{"compound": "wurtzite-phase ZnO(0001) ALD starting surface with 5.6 bridging hydroxyls (OH) per nm²", "system": "reaction O-H* + InCp → O-In* + CpH (first ligand exchange), 1.08 nm² slab cell", "method": "transition-state theory on HSE06-D3(BJ)//r2SCAN+rVV10", "remark": "r2SCAN+rVV10 missed its lab check on barriers; the polar slab has an unscreened field; the products lie above the transition state", "base-10 logarithm of the per-site rate (s⁻¹, per free site) of barrier crossing from the gas at 1 Torr and 400 °C": 2.6, "log10(k/s⁻¹) from the adsorbed state at 100 °C": -5.1, "log10(k/s⁻¹) from the adsorbed state at 200 °C": -1.4, "log10(k/s⁻¹) from the adsorbed state at 300 °C": 1.1, "log10(k/s⁻¹) from the adsorbed state at 400 °C": 2.8}
{"compound": "bare amorphous Al2O3", "system": "etch step CH3F(g) → CH3 (on 1 O) + F (on 1 Al), with the surface's O-Al and O-Al formed, and O-Al parted (CH3F breaking its C-F bond), 1.11 nm² cell", "method": "transition-state theory on rev-vdW-DF2//r2SCAN+rVV10", "remark": "not checked against measurements; one patch of a glass that a learned potential made", "log10 reaction rate (s⁻¹ per free site, from gas, 1 Torr, 250 °C)": 0.7, "log10 reaction rate (s⁻¹ per free site, from gas, 1 Torr, 600 °C)": 1.5, "log10(k/s⁻¹) for barrier crossing from the adsorbed state at 25 °C": -2.5, "log10(k/s⁻¹) for barrier crossing from the adsorbed state at 250 °C": 3.9, "log10(k/s⁻¹) for barrier crossing from the adsorbed state at 600 °C": 7.3}
{"compound": "Ge(100)-(2×1), with one SH and one H on each dimer, and every SH on the same side of the row", "system": "etch step (*Ge)2(*GeH)Ge(SH) + HCl(g) → (*Ge)2(*GeH)GeCl + H2S(g) (HCl replacing SH), at the Ge that starts bonded to S at 2.27, Ge at 2.45, Ge at 2.46 and Ge at 2.51 Å, whose 2.27 Å bond breaks, 1.28 nm² cell", "method": "transition-state theory on HSE06-D3(BJ)//r2SCAN+rVV10", "remark": "r2SCAN+rVV10 missed its lab check on barriers", "log10 reaction rate (s⁻¹ per free site, from gas, 1 Torr, 25 °C)": -6.4, "log10 reaction rate (s⁻¹ per free site, from gas, 1 Torr, 250 °C)": -2.7, "log10 reaction rate (s⁻¹ per free site, from gas, 1 Torr, 600 °C)": -0.6, "log10(k/s⁻¹) for barrier crossing from the adsorbed state at 25 °C": -2.9, "log10(k/s⁻¹) for barrier crossing from the adsorbed state at 250 °C": 3.5, "log10(k/s⁻¹) for barrier crossing from the adsorbed state at 600 °C": 7.0}
{"compound": "H-saturated diamond(111) with every topmost C atom capped by one H", "system": "etch step (*C)3CH + CF3(g) → (*C)3C• + CHF3(g) (CF3• taking H), periodic slab with a lateral area of 0.88 nm²", "method": "transition-state theory on HSE06-D3(BJ)//r2SCAN+rVV10", "remark": "this method missed its lab check on barriers; semilocal DFT tends to lower or remove radicals' barriers", "log10 reaction rate (s⁻¹ per free site, from gas, 1 Torr, 25 °C)": 1.4, "log10 reaction rate (s⁻¹ per free site, from gas, 1 Torr, 250 °C)": 1.8, "log10 reaction rate (s⁻¹ per free site, from gas, 1 Torr, 600 °C)": 2.2, "log10(k/s⁻¹) for barrier crossing from the adsorbed state at 25 °C": 9.4, "log10(k/s⁻¹) for barrier crossing from the adsorbed state at 250 °C": 10.4}
{"compound": "Si(111) terminated with one Cl per outermost Si atom", "system": "etch step H(g) → H (on the site's own Si), with the surface's Si-Si (the named bond) parted (the first reaction of H• near the Si-Si back bond of (*Si)2SiCl2; once the site has reacted with 1 Cl2), lateral cell area of 1.15 nm²", "method": "transition-state theory on rev-vdW-DF2//r2SCAN+rVV10", "remark": "r2SCAN+rVV10 missed its lab check on barriers; an adsorbed atom starts beneath the surface; another bond may react more easily; includes the strain of a crowded layer; semilocal DFT tends to lower or remove radicals' barriers", "log10 of the rate per empty site in s⁻¹ for gas-phase reactant at 1 Torr crossing the barrier at 25 °C": 3.8, "log10 of the rate per empty site in s⁻¹ for gas-phase reactant at 1 Torr crossing the barrier at 250 °C": 4.5, "log10 of the rate per empty site in s⁻¹ for gas-phase reactant at 1 Torr crossing the barrier at 600 °C": 4.8}
{"compound": "otherwise unpassivated GaN(101̄0) surface", "system": "reaction NH3(g) + C2H5* → NH2* + C2H6(g) (exchange with a surface group; the molecule's H atom bonds to the surface group's C atom, and the rest of the molecule stays on the surface) at a surface Ga atom, neighbouring N site occupied by H, cell area 1.32 nm²", "method": "transition-state theory on ωB97M-V//r2SCAN+rVV10", "remark": "not checked against measurements", "base-10 logarithm of the per-site rate (s⁻¹, per free site) of barrier crossing from the gas at 1 Torr and 700 °C": 1.5, "base-10 logarithm of the per-site rate (s⁻¹, per free site) of barrier crossing from the gas at 1 Torr and 900 °C": 1.7, "base-10 logarithm of the per-site rate (s⁻¹, per free site) of barrier crossing from the gas at 1 Torr and 1100 °C": 1.8, "log10(k/s⁻¹) from the adsorbed state at 700 °C": 4.5, "log10(k/s⁻¹) from the adsorbed state at 900 °C": 6.1, "log10(k/s⁻¹) from the adsorbed state at 1100 °C": 7.1}
{"compound": "clean Si0.5Ge0.5(001)-2×1, strained to the lattice of Si (−2.0%)", "system": "reaction PH3(g) → PH2* + H* (dissociative adsorption; PH2 goes to the Si atom and H to the Ge atom) at the two atoms of one dimer (bare Si and bare Ge), 2.36 nm² cell", "method": "transition-state theory on RPBE//r2SCAN+rVV10", "remark": "r2SCAN+rVV10 missed its lab check on barriers; one random arrangement of the alloy", "base-10 logarithm of the per-site rate (s⁻¹, per free site) of barrier crossing from the gas at 1 Torr and 400 °C": 0.1, "base-10 logarithm of the per-site rate (s⁻¹, per free site) of barrier crossing from the gas at 1 Torr and 600 °C": 0.6, "base-10 logarithm of the per-site rate (s⁻¹, per free site) of barrier crossing from the gas at 1 Torr and 800 °C": 1.0, "base-10 logarithm of the per-site rate (s⁻¹, per free site) of barrier crossing from the gas at 1 Torr and 1000 °C": 1.3, "log10(k/s⁻¹) from the adsorbed state at 400 °C": 6.4, "log10(k/s⁻¹) from the adsorbed state at 600 °C": 7.8}
{"compound": "α-cristobalite SiO2(101) with 4.9 single silanols per nm²", "system": "reaction O-NbF4* + H2O → O-NbF3(OH)* + HF (co-reactant's ligand exchange; following O-H* + NbF5 → O-NbF4* + HF; the grafted Nb is bonded to one O and one OH of the surface), 1.63 nm² cell", "method": "transition-state theory on HSE06-D3(BJ)//r2SCAN+rVV10", "remark": "r2SCAN+rVV10 missed its lab check on barriers; the products lie above the transition state", "log10 reaction rate (s⁻¹ per free site, from the gas, 1 Torr, 200 °C)": 1.8, "log10 reaction rate (s⁻¹ per free site, from the gas, 1 Torr, 300 °C)": 1.8, "log10 reaction rate (s⁻¹ per free site, from the gas, 1 Torr, 400 °C)": 1.7, "log10(k/s⁻¹) from the adsorbed state at 100 °C": 1.2, "log10(k/s⁻¹) from the adsorbed state at 200 °C": 3.5, "log10(k/s⁻¹) from the adsorbed state at 300 °C": 5.0}
{"compound": "clean InN(11-20)", "system": "reaction N2H4(g) → N2H3* + H* (dissociative adsorption; N2H3 goes to the In atom and H to the N atom) at two bonded surface atoms (bare In and bare N), 1.40 nm² cell", "method": "transition-state theory on rev-vdW-DF2//r2SCAN+rVV10", "remark": "r2SCAN+rVV10 missed its lab check on barriers; a higher saddle may lie on the way", "base-10 logarithm of the per-site rate (s⁻¹, per free site) of barrier crossing from the gas at 1 Torr and 700 °C": 4.8, "log10(k/s⁻¹) from the adsorbed state at 400 °C": 5.0, "log10(k/s⁻¹) from the adsorbed state at 550 °C": 6.6, "log10(k/s⁻¹) from the adsorbed state at 700 °C": 7.7}
{"compound": "β-Si3N4(0001) with 6.0 NH2 and 6.0 NH per nm²", "system": "etch step (*N)2(*NH)Si(CF3) + HCl(g) → (*N)2(*NH)SiCl + CHF3(g) (HCl replacing CF3), 1.50 nm² cell", "method": "transition-state theory on HSE06-D3(BJ)//r2SCAN+rVV10 with a CCSD(T) cluster correction", "remark": "r2SCAN+rVV10 missed its lab check on barriers; a higher saddle may lie on the way", "log10 reaction rate (s⁻¹ per free site, from gas, 1 Torr, 250 °C)": -19.6, "log10 reaction rate (s⁻¹ per free site, from gas, 1 Torr, 600 °C)": -10.4}
{"compound": "F-covered monoclinic ZrO₂(1̄11), 18.0 F atoms/nm²", "system": "ligand transfer F* + In(CH3)3 → CH3* + InF(CH3)2, which hands CH3 to a top Zr atom (originally bonded to 5 F and 3 O), lateral cell area of 1.33 nm²", "method": "transition-state theory on r2SCAN+rVV10", "remark": "this method missed its lab check on barriers; a lower path may exist; the products lie above the transition state; the starting site has a lower form; the surface is metastable, as it has a lower form", "log10 of the rate per empty site in s⁻¹ for gas-phase reactant at 1 Torr crossing the barrier at 150 °C": 0.5, "log10 of the rate per empty site in s⁻¹ for gas-phase reactant at 1 Torr crossing the barrier at 250 °C": 0.3, "log10 of the rate per empty site in s⁻¹ for gas-phase reactant at 1 Torr crossing the barrier at 350 °C": 0.2, "log10(k/s⁻¹) from the adsorbed state at 150 °C": 5.8, "log10(k/s⁻¹) from the adsorbed state at 250 °C": 6.8, "log10(k/s⁻¹) from the adsorbed state at 350 °C": 7.5}
{"compound": "(110)-oriented CuCl surface", "system": "ligand transfer Cl* + BBr3 → Br* + BClBr2, which hands Br to a top Cu atom (originally bonded to 3 Cl), lateral cell area of 1.60 nm²", "method": "transition-state theory on HSE06-D3(BJ)//r2SCAN+rVV10", "remark": "r2SCAN+rVV10 missed its lab check on barriers; the whole slab distorted, so it may not be the real surface", "log10 of the rate per empty site in s⁻¹ for gas-phase reactant at 1 Torr crossing the barrier at 150 °C": -1.1, "log10 of the rate per empty site in s⁻¹ for gas-phase reactant at 1 Torr crossing the barrier at 250 °C": -0.9, "log10 of the rate per empty site in s⁻¹ for gas-phase reactant at 1 Torr crossing the barrier at 350 °C": -0.7, "log10(k/s⁻¹) from the adsorbed state at 150 °C": 2.7, "log10(k/s⁻¹) from the adsorbed state at 250 °C": 4.4, "log10(k/s⁻¹) from the adsorbed state at 350 °C": 5.5}